Calculated properties

NiSi₂ [Fm3̄m], Sn incorporated on the Si sublattice (Sn_Si) by PBEsol on r²SCAN geometries (remark: not checked against measurements) -> solution energy of Sn relative to bulk Sn and bulk Si 1.34 eV
Si₃H₈* → SiH₃SiH₂* + SiH₃* on C54-TiSi₂(111) (Si-terminated) with 15.4 F/nm² preadsorbed, surface cell area 1.36 nm² by r²SCAN+rVV10//rev-vdW-DF2 (remark: the same calculation in rev-vdW-DF2 missed its lab check on clean surfaces' barriers; the layer has a lower arrangement that the search missed; the surface itself rearranges; counts from the reactant's rearranged layer; the top may be too high, as its layer is in a higher form than the reactant's; may include a further rebuilding of the surface; only an estimate, as no saddle converged) -> transition-state energy relative to the gas-phase reactant 2.40 eV
hydroxylated (0001) surface of hexagonal La₂O₃ with 10.0 OH groups per nm², surface O atom (bonded to H and 2 La, and to Hf of the adsorbate; level with the adsorbate-free surface's top heavy atom) beside the adsorbed product of the step O-Hf(NMe2)3* + H2O → O-Hf(NMe2)2(OH)* + HNMe2 (earlier: Hf(NMe2)4 binds at O-H and loses NMe2 as HNMe2), coverage = 0.83/nm2 by HSE06 ΔSCF on r²SCAN+rVV10 geometries (remark: its lab check passed, but had no case like this; one of several forms of this termination; the surface is metastable, as it has a lower form; the substrate's O line converged slowly; the product may have lower forms; a little less sure, as it converged slowly) -> O 1s CLS relative to the substrate component 2.79 eV
Si(110) with a monolayer of H (one on each outermost Si atom), etch step (*Si)SiH3 → *SiH + SiH2(g) (SiH2 leaving; once the site has reacted with 2 H2), 1.25 nm² surface cell by HSE06-D3(BJ)//r²SCAN+rVV10 (remark: its k-points omit Γ, so the gap may be too wide; may include the relief of strain in an etched pit) -> calculated thin-slab E_gap incl. surface states after reaction and desorption of any volatile product 2.55 eV, vacuum-aligned highest occupied level of the product slab, free of gaseous products -5.59 eV, E_LUMO of the reacted slab (E_vac = 0, any gas product removed) -3.03 eV
clean, dimerized Si₀.₅Ge₀.₅(100) with p(2x2) dimer buckling, surface Si atom (bonded to Si and 2 Ge, and to N of the adsorbate; 0.4 Å below the adsorbate-free surface's top heavy atom) beside intact adsorbed SiMe3(NMe2), coverage = 0.82/nm2 by r²SCAN+rVV10 (remark: one random arrangement of the alloy) -> silicon–silicon bond length 2.40 Å, shortest Si–Ge bond length 2.44 Å, max. Si-Ge bond distance 2.54 Å, Si–N(ads) bond length 1.98 Å
hydrolysis of the Si–C bond in Si(OH)₃-CH₂SiH₃ (a cluster model of SiC or SiCO) by water in aqueous solution, 6 additional explicit water molecules, pure water, associative mechanism by r²SCAN-D4/SMD//B3LYP-D4 (remark: this method missed its lab check) -> Gibbs free energy of activation ΔG‡ at 25 °C for the greatest climb from the reactants or any previously reached minimum 158.5 kJ mol⁻¹, log10 of the reaction rate per bond in 1/s from the Eyring equation for pure water at 25 °C -15.0
m-HfO₂, complex of S incorporated on the O sublattice and W incorporated on the Hf sublattice (S_O–W_Hf), charge +1, spin 1/2, on the O site with 4 Hf at a mean 2.20 Å, about C1 symmetry, nucleus: Hf with 7 O at 2.03 to 2.25 Å, 3.27 Å from the atom with the most spin, mean of 2 alike by DD-PBE0 on HSE06 geometries (remark: hardly checked against measurements for such a metal; the isotropic part lacks core polarization) -> ¹⁷⁷Hf Fermi contact hyperfine interaction 9.30 MHz, dipolar ¹⁷⁷Hf hyperfine coupling constant T (A∥ = a_iso + 2T) 0.75 MHz
GaAs, complex of Si incorporated on the As sublattice and Zn incorporated on the Ga sublattice (Si_As–Zn_Ga), charge -1, spin 1/2, about C3v symmetry, nucleus: As with 4 Ga at 2.45 to 2.48 Å, 3.95 Å from the atom with the most spin, mean of 3 alike by HSE06 -> Voronoi atomic spin population ρ 0.041 electrons, spin-up minus spin-down s occupation in the atom's PAW sphere 0.002 electrons, PAW-sphere p spin population of the atom 0.023 electrons
amorphous 2:3:1 indium-gallium-zinc oxide, O atom (bonded to 2 Ga and 1 Zn at 1.87 to 2.00 Å), quenched, defect-free, sample ID 8 by r²SCAN with semicore states (remark: such values missed their lab check; a learned potential made the glass) -> ¹⁷O C_Q 5.96 MHz
O-site N in amorphous Ga-Zn mixed oxide ([Ga]:[Zn] = 1:2), mean across sites by HSE06 (remark: a learned potential made the glass; not checked against measurements, and a related check on crystals missed; a single hole may be bound too weakly) -> effective Hubbard correlation energy U of the defect 0.25 eV
alpha-Al2O3 [R-3c], Gd on Al's site, neutral by r²SCAN + T-matrix (remark: not checked against measurements) -> lowest resonant phonon-scattering frequency, sharp or broad, from the scattering phase shifts 2.9 THz
an extra V atom in amorphous Ni50Zr50, relaxed from the largest voids, mean over sites by r2SCAN (remark: this method missed its lab check; a learned potential made the glass; single hops understate the barrier to diffusion) -> minimum single-hop barrier 1.00 eV